Simulation summary

- freestanding (101)-oriented Hf0.5Zr0.5O2 thin film 8 cation layers thick, cut from the ferroelectric orthorhombic Pca2_1 phase, polar c axis, alternating Hf and Zr planes, 1×2 supercell, 3 F⁻ adsorbed on the positive surface and 3 O replaced by F on the negative surface per 74 Å² cell: r2SCAN on r2SCAN+rVV10 geometries (remark: not checked against measurements; includes the effect of the field from its faces' net charge) area-normalized excess energy ΔE/2A (average of both faces, relative to the crystal and free HF and H2O at 0 K) 0.835 J m⁻², total energy referenced to the monoclinic (P21/c) bulk crystal and isolated HF and H2O at T = 0 K 294.4 meV per cation, reaction energy ΔE_r of the bare film with HF, releasing H2O, per pair of charges placed on the faces (negative if exothermic) -3.418 eV
- freestanding (011)-oriented ZrO2 thin film 8 cation layers thick, cut from the ferroelectric orthorhombic Pca2_1 phase, P ∥ c, OH⁻(ads) on the P+ face and H⁺(ads) on the P− face, 2 of each per 38 Å² cell: PBEsol on r2SCAN+rVV10 geometries (remark: not checked against measurements; includes the effect of the field from its faces' net charge) surface excess energy per unit area relative to the parent crystal and gaseous H2O at 0 K, averaged over both sides 0.900 J m⁻², energy measured from the monoclinic (P21/c) bulk and a reservoir of free H2O at 0 K 317.9 meV per cation
- t-HfO2 (001) slab in vacuum (P42/nmc, 6 cation layers), reference cell for hkl: 3.6 × 3.6 × 5.2 Å, adsorbate loading per face: 1 NH3 per 25 Å²: LDA on r2SCAN+rVV10 geometries (remark: not checked against measurements; the film left that phase as it relaxed, and what it became depends on the search) surface excess energy per unit area relative to the parent crystal and gaseous NH3 at 0 K, averaged over both sides 0.344 J m⁻², energy measured from the monoclinic (P21/c) bulk and a reservoir of free NH3 at 0 K 205.5 meV per cation, average adsorption energy E_ads per NH3 molecule, referenced to the clean slab (negative if favourable) -2.229 eV